(001)-oriented CuCl2 surface, reaction Cu(OiPr)2* → Cu vacancy + Cu(OiPr)2(g) at a top Cu atom (originally bonded to 4 Cl), 1.67 nm^2 surface supercell by RPBE//r²SCAN+rVV10 (remark: not checked against measurements; a lower magnetic state may exist; a state may be metastable; its electronic state is in doubt) => desorption energy of the volatile etch product 0.04 eV
monoclinic HfO2 (space group P21/c), complex of a Ti atom occupying a Hf lattice site and a Zr atom occupying a Hf lattice site, charge +1, spin 1/2, about C1 symmetry, nucleus: O with 3 Hf at 2.03 to 2.19 Å, 2.76 Å from the atom with the most spin by DD-PBE0 on HSE06 geometries (remark: the sign means little, as η is near 1) => ¹⁷O quadrupolar coupling constant CQ -1.34 MHz
elementary step SiH3N(CH3)2* → N(CH3)2* + SiH3* on the Si-terminated C54-TiSi2(111) slab bearing 8.8 Br per nm², cell cross-section 1.36 nm^2 by harmonic transition-state theory on r²SCAN+rVV10//rev-vdW-DF2 (remark: the same calculation in rev-vdW-DF2 missed its lab check on clean surfaces' barriers; the surface itself rearranges; an adsorbed state may be short-lived; it may split as it lands; the layer has a lower arrangement that the search missed; the layer rearranges into a higher form than its reference, and a lower one may exist; the search may have missed a lower arrangement of the layer; may include a further rebuilding of the surface; the layer is metastable; only an estimate, as no saddle converged; may be too fast, as any rise to the separated fragments isn't counted) => log10 of the forward rate constant in s⁻¹ at 200 °C -12.7, log10 of the forward rate constant in s⁻¹ at 300 °C -8.8, log10 of the forward rate constant in s⁻¹ at 400 °C -6.1
amorphous indium gallium zinc oxide with an atomic ratio of In:Ga:Zn = 3:2:1, In atom (bonded to 5 O at 2.08 to 2.31 Å), quenched structure 7, no defects by r2SCAN (remark: such values missed their lab check, which had only other elements; a learned potential made the glass; the sign means little, as η is near 1) => QCC C_Q for In-115 254 MHz, ηQ 0.94